Calculated properties

When a surface O atom (bonded to 3 In; level with the surface's top heavy atom; one of 3 alike) of bare bixbyite In2O3(111) is calculated with r²SCAN+rVV10, the smallest bonded O–In distance is 2.11 Å and the largest bond length d(O–In) is 2.15 Å.